DFT results

clean Ta(110), ordered monolayer of the amine C6H7N (R-NH2 → RNH2*, R = phenyl), coverage 3.72 molecules nm⁻², 2 per surface cell by rev-vdW-DF2 (remark: a ring has leant over, and binds through its carbons) -> average number of bonds anchoring the adsorbate to the surface 6.5 per molecule, average adsorbate–substrate bond length d(C–Ta) 2.39 Å, average adsorbate–substrate bond length d(N–Ta) 2.42 Å
unfunctionalized RuO2(110), ordered monolayer of the sulfonic acid C6H6O3S (R-SO3H → RSO3* + H*, R = phenyl, H* on a surface anion), coverage 2.55 molecules nm⁻², 1 per surface cell by rev-vdW-DF2 (remark: r2SCAN+rVV10's magnetism here may be an artefact; without spin, though the layer may be magnetic) -> average number of bonds anchoring the adsorbate to the surface 2 per molecule, average adsorbate–substrate bond length d(O–Ru) 2.12 Å